First-principles data

Hf-doped SrZrO₃ perovskite (2 Hf replacing Zr per 8 f.u.), one quasi-random cell, stress-free, space group P21/m, pseudocubic axes a ≤ b ≤ c by PBEsol on r2SCAN+rVV10 geometries (remark: not checked against measurements) → mean Born dynamical charge of zirconium in the a direction 5.95 e, average Born effective charge of Zr along the b axis 5.87 e, mean zirconium Born dynamical charge along c 5.90 e, mean Born dynamical charge of oxygen in the a direction -2.78 e, average Born effective charge of O along the b axis -2.80 e, mean oxygen Born dynamical charge along c -2.80 e